First-principles data

- SiO$_2$(101) (α-cristobalite, single SiOH: 4.9 nm⁻²), Ta atom (in CH3Cl3Ta; bonded to C and 3 Cl, and to 2 O of the surface) of the adsorbed product of the step O-TaCl4* + AlMe3 → O-TaMeCl3* + AlMe2Cl (earlier: TaCl5 binds at O-H and loses Cl as HCl), surface concentration Γ = 0.61 nm⁻²: r2SCAN+rVV10 (remark: the product may have lower forms) Ta–C bond length 2.11 Å, distance from Ta to its nearest bonded Cl neighbour 2.35 Å, longest Ta–Cl bond length 2.36 Å, closest Ta–O contact distance to the surface 1.88 Å, length of the longest bond from tantalum to surface oxygen 2.53 Å, height above the topmost non-hydrogen atom of the adsorbate-free surface 1.4 Å